r²SCAN gives Sr5Zn2Al in I4/mcm a ⟨q_Bader⟩(Sr) of 1.18 e, a ⟨q_Bader⟩(Zn) of -1.51 e and a ⟨q_Bader⟩(Al) of -2.87 e.
r²SCAN predicts that Nb3ScMg2N6 in C2/m has a ⟨q_Bader⟩(Mg) of 1.73 e, a ⟨q_Bader⟩(Sc) of 1.83 e, a ⟨q_Bader⟩(Nb) of 2.03 e and a ⟨q_Bader⟩(N) of -1.90 e.
r²SCAN predicts that CoZrGe in P-62m has a ⟨q_Bader⟩(Zr) of 1.55 e, a ⟨q_Bader⟩(Co) of -0.35 e and a ⟨q_Bader⟩(Ge) of -1.21 e.
r²SCAN predicts that Pt2ZrY2 in P4/mbm has a ⟨q_Bader⟩(Y) of 1.65 e, a ⟨q_Bader⟩(Zr) of 0.94 e and a ⟨q_Bader⟩(Pt) of -2.12 e.
r²SCAN+rVV10 predicts that C25H32N2O7 in P1 has a ⟨q_Bader⟩(C) of 0.32 e, a ⟨q_Bader⟩(H) of 0.04 e, a ⟨q_Bader⟩(O) of -1.09 e and a ⟨q_Bader⟩(N) of -0.95 e.
r²SCAN+U gives TlCoS2O8 in C2/m a ⟨q_Bader⟩(Tl) of 0.90 e, a ⟨q_Bader⟩(Co) of 1.88 e, a ⟨q_Bader⟩(S) of 4.09 e and a ⟨q_Bader⟩(O) of -1.37 e.
r²SCAN gives Mg5CuO6 in C2/m a ⟨q_Bader⟩(Cu) of 1.13 e, a ⟨q_Bader⟩(Mg) of 1.75 e and a ⟨q_Bader⟩(O) of -1.64 e.
r²SCAN gives Al2Pd2Ir in Cmmm a ⟨q_Bader⟩(Ir) of -2.37 e, a ⟨q_Bader⟩(Pd) of -0.99 e and a ⟨q_Bader⟩(Al) of 2.18 e.
r²SCAN gives Al5NiFe in Amm2 a ⟨q_Bader⟩(Fe) of -4.65 e, a ⟨q_Bader⟩(Ni) of -2.95 e and a ⟨q_Bader⟩(Al) of 1.52 e.
r²SCAN gives Gd2Si2O7 in P21/c a ⟨q_Bader⟩(Gd) of 2.24 e, a ⟨q_Bader⟩(Si) of 3.33 e and a ⟨q_Bader⟩(O) of -1.59 e.
r²SCAN gives Ca2ZnPtO6 in P21/c a ⟨q_Bader⟩(Ca) of 1.61 e, a ⟨q_Bader⟩(Zn) of 1.42 e, a ⟨q_Bader⟩(Pt) of 1.90 e and a ⟨q_Bader⟩(O) of -1.09 e.
r²SCAN predicts that Zr5InSn3 in P63/mcm has a ⟨q_Bader⟩(Zr) of 1.09 e, a ⟨q_Bader⟩(In) of -0.94 e and a ⟨q_Bader⟩(Sn) of -1.51 e.
r²SCAN gives WZn2AgO6 in P21/c a ⟨q_Bader⟩(Ag) of 1.05 e, a ⟨q_Bader⟩(Zn) of 1.38 e, a ⟨q_Bader⟩(W) of 3.14 e and a ⟨q_Bader⟩(O) of -1.16 e.
r²SCAN+rVV10 gives Sc4Te5Se in C2/m a ⟨q_Bader⟩(Sc) of 1.68 e, a ⟨q_Bader⟩(Te) of -1.06 e and a ⟨q_Bader⟩(Se) of -1.41 e.
r²SCAN gives Pd3SrGe in Imma a ⟨q_Bader⟩(Sr) of 1.45 e, a ⟨q_Bader⟩(Pd) of -0.54 e and a ⟨q_Bader⟩(Ge) of 0.16 e.
r²SCAN gives TiZrSbAs in P-6m2 a ⟨q_Bader⟩(Zr) of 1.54 e, a ⟨q_Bader⟩(Ti) of 1.37 e, a ⟨q_Bader⟩(Sb) of -1.22 e and a ⟨q_Bader⟩(As) of -1.70 e.
r²SCAN predicts that Zn4Rh5Fe in P4/mmm has a ⟨q_Bader⟩(Fe) of 0.75 e, a ⟨q_Bader⟩(Rh) of -0.51 e and a ⟨q_Bader⟩(Zn) of 0.45 e.
r²SCAN+U gives MoCrO4 in Cmmm a ⟨q_Bader⟩(Cr) of 1.94 e, a ⟨q_Bader⟩(Mo) of 2.68 e and a ⟨q_Bader⟩(O) of -1.16 e.
r²SCAN predicts that BiAg2Mg in P4/mmm has a ⟨q_Bader⟩(Mg) of 1.57 e, a ⟨q_Bader⟩(Ag) of -0.67 e and a ⟨q_Bader⟩(Bi) of -0.22 e.
r²SCAN+U+rVV10 gives CrSbBr6 in C2 a ⟨q_Bader⟩(Cr) of 1.49 e, a ⟨q_Bader⟩(Sb) of 1.43 e and a ⟨q_Bader⟩(Br) of -0.49 e.
r²SCAN gives AlRh3Sc2 in Cmmm a ⟨q_Bader⟩(Sc) of 1.57 e, a ⟨q_Bader⟩(Rh) of -1.61 e and a ⟨q_Bader⟩(Al) of 1.68 e.
r²SCAN+rVV10 predicts that zirconium triiodide (ZrI3) in P63/mcm has a ⟨q_Bader⟩(Zr) of 1.68 e and a ⟨q_Bader⟩(I) of -0.56 e.
r²SCAN+U predicts that Co2P5O15 in P2/c has a ⟨q_Bader⟩(Co) of 1.74 e, a ⟨q_Bader⟩(P) of 3.89 e and a ⟨q_Bader⟩(O) of -1.53 e.
r²SCAN predicts that orthorhombic MgCsH3 has a ⟨q_Bader⟩(Cs) of 0.78 e, a ⟨q_Bader⟩(Mg) of 1.65 e and a ⟨q_Bader⟩(H) of -0.81 e.
r²SCAN gives InAu4Mg2Ca in R-3m a ⟨q_Bader⟩(Ca) of 1.43 e, a ⟨q_Bader⟩(Mg) of 1.59 e, a ⟨q_Bader⟩(Au) of -1.31 e and a ⟨q_Bader⟩(In) of 0.63 e.
r²SCAN predicts that SrCaCuSi3 in Fmmm has a ⟨q_Bader⟩(Sr) of 1.36 e, a ⟨q_Bader⟩(Ca) of 1.42 e, a ⟨q_Bader⟩(Cu) of -0.57 e and a ⟨q_Bader⟩(Si) of -0.74 e.
r²SCAN+rVV10 predicts that SnBa3I2 in C2/m has a ⟨q_Bader⟩(Ba) of 1.29 e, a ⟨q_Bader⟩(Sn) of -2.13 e and a ⟨q_Bader⟩(I) of -0.87 e.
r²SCAN+rVV10 gives Tl2ZnSnTe4 in I-42m a ⟨q_Bader⟩(Tl) of 0.49 e, a ⟨q_Bader⟩(Zn) of 0.59 e, a ⟨q_Bader⟩(Sn) of 0.80 e and a ⟨q_Bader⟩(Te) of -0.59 e.
r²SCAN gives FeCrNbTa in F-43m a ⟨q_Bader⟩(Ta) of 0.54 e, a ⟨q_Bader⟩(Nb) of 0.69 e, a ⟨q_Bader⟩(Cr) of -0.34 e and a ⟨q_Bader⟩(Fe) of -0.89 e.
r²SCAN+rVV10 predicts that LiNa5Br6 in C2/m has a ⟨q_Bader⟩(Na) of 0.87 e, a ⟨q_Bader⟩(Li) of 0.92 e and a ⟨q_Bader⟩(Br) of -0.88 e.
r²SCAN+rVV10 gives SnZnRb2Te4 in I-42m a ⟨q_Bader⟩(Rb) of 0.78 e, a ⟨q_Bader⟩(Zn) of 0.61 e, a ⟨q_Bader⟩(Sn) of 0.82 e and a ⟨q_Bader⟩(Te) of -0.74 e.
r²SCAN gives Ga2Y4O9 in P21/c a ⟨q_Bader⟩(Y) of 2.26 e, a ⟨q_Bader⟩(Ga) of 1.90 e and a ⟨q_Bader⟩(O) of -1.43 e.